Simulation summary

According to PET-OMat-S (machine-learned potential), monoclinic NaLiZnPbSe4 (space group Pc) has a formation energy of -0.68 eV per atom.
At the hybrid DFT (HSE06) level, Y2ZnNiB2N2 (space group P-4m2) shows an electronic DOS in a window of about ±0.2 eV centered on the Fermi energy of 0.267 states/eV per atom.
According to hybrid DFT (HSE06), Mg2ScWS3O3 (space group P1) has a formation energy of -1.85 eV per atom.
According to PET-OMat-S (machine-learned potential), monoclinic Ag4InGa3Sb4 (space group Pm) has an average volume per atom of 22.6 Å³/atom.
According to hybrid DFT (HSE06), orthorhombic CsRbLi4F6 (space group Cmmm) (remark: doubtful) has a directional harmonic mean hole mass ⟨1/m_h*⟩⁻¹ of 1.282 m0.
At the r2SCAN+D4 level, orthorhombic MgZnS2 (space group Pna21) ((001) in-plane biaxial strain of -0.5%) shows an average volume per atom of 20.8 Å³/atom.
According to DFT-PBEsol, rhombohedral KLi2P (space group R3m) has a Voigt–Reuss–Hill shear modulus of 12.68 GPa, an E_VRH of 32.29 GPa, a c11 of 74.11 GPa, a c12 of 11.82 GPa and a c13 of 0.50 GPa.
According to revTPSS, SrCa3Zn2 (space group P4/mmm) (remark: doubtful: it includes the strain energy of another functional's geometry) has a formation energy of -0.09 eV per atom.
At the DFT (r2SCAN) level, tetragonal ScPdGa5 (space group P4/mmm) (remark: without LO-TO splitting) shows a maximum zone-center phonon frequency (no LO-TO splitting) of 246 cm^-1.
According to DFT (r2SCAN), tetragonal LaY2Sn (space group P4/mmm) (remark: doubtful) has a mean carrier speed at the Fermi energy of 2.927 10⁵ m/s.
At the DFT-PBEsol level, tetragonal MgHg2BeTe4 (space group P-4m2) shows a theoretical bandgap energy of 0.63 eV.
According to DFT-PBEsol, tetragonal Ca2LaY (space group P4mm) has an electrical resistivity at 300 K of 103.3 μΩ-cm.